DFT results

formula  symmetry  system  method  remark  result
MnTe2  Fd-3m  (001) surface, 5.5 Å film  PBE  -  mean nearest-neighbor separation 2.610 Å; film thickness t from the outermost nuclear positions 3.237 Å; minimum interatomic distance 2.602 Å
orthorhombic NiGe (010) surface  Pnma  3.4 Å thick  PBEsol  -  mean nearest-neighbor separation 2.354 Å; film thickness t from the outermost nuclear positions 2.620 Å; minimum interatomic distance 2.354 Å
BaCaGa$_{4}$P$_{4}$ (11$\bar{2}$0) surface  P$\bar{3}$m1  3.9 Å thick  PBE  -  mean nearest-neighbor separation 2.431 Å; film thickness t from the outermost nuclear positions 2.909 Å; minimum interatomic distance 2.296 Å
FeNiB$_{2}$ (010) surface  Pmc2$_{1}$  7.8 Å thick  PBEsol  doubtful  mean nearest-neighbor separation 1.913 Å; film thickness t from the outermost nuclear positions 6.600 Å; minimum interatomic distance 1.707 Å
WMo$_{2}$AlN$_{4}$ (010) surface  Cm  4.6 Å thick  PBE  -  mean nearest-neighbor separation 1.906 Å; film thickness t from the outermost nuclear positions 3.331 Å; minimum interatomic distance 1.814 Å
Ta$_{2}$Mo$_{2}$CN (100) surface  I$\bar{4}$m2  4.3 Å thick  PBEsol  -  mean nearest-neighbor separation 2.096 Å; film thickness t from the outermost nuclear positions 2.896 Å; minimum interatomic distance 2.062 Å
KAlF$_{4}$ (100) surface  I$\bar{4}$m2  7.3 Å thick  PBE  -  mean nearest-neighbor separation 1.865 Å; film thickness t from the outermost nuclear positions 6.661 Å; minimum interatomic distance 1.676 Å
MgSnCTe  R3m  (11-20) surface, 7.8 Å film  PBE  -  mean nearest-neighbor separation 2.294 Å; film thickness t from the outermost nuclear positions 7.278 Å; minimum interatomic distance 2.089 Å
TaNbAsP (010) surface  Imm2  5.1 Å thick  PBEsol  -  mean nearest-neighbor separation 2.486 Å; film thickness t from the outermost nuclear positions 3.559 Å; minimum interatomic distance 2.431 Å
NbN  -  film, in (11$\bar{2}$0) orientation,, thickness ≈ 9 Å, Ta substituted for the outermost Nb  PBE  -  mean nearest-neighbor separation 2.155 Å; thickness d from the bottommost to the topmost atom 7.200 Å; minimum distance d$_{min}$ from a substitution site to any atom in the rest of the slab 2.051 Å
IrRh$_{5}$ (100) surface  C2/m  13.3 Å thick  PBE  -  mean nearest-neighbor separation 2.679 Å; film thickness t from the outermost nuclear positions 10.99 Å; minimum interatomic distance 2.666 Å
Ti2C  Fd-3m  (001) surface, 8.5 Å film  PBEsol  -  mean nearest-neighbor separation 2.071 Å; film thickness t from the outermost nuclear positions 6.569 Å; minimum interatomic distance 2.061 Å